Simulation summary

Calculations on AgMn2Se3 (Cc) with r²SCAN+rVV10 yield a crystallographic density Dx of 5.08 g/cm3, a decomposition energy (negative if stable) of 83 meV per atom, a crystal binding energy relative to isolated atoms of 3.62 eV atom⁻¹ and a DOS at the Fermi level of 0.35 per eV per atom.

With GGA-PBE, we obtain for monoclinic Ru₂S₂SnTe (P2₁) a calculated smallest valence-to-conduction band separation at the same k-point of 0.21 eV.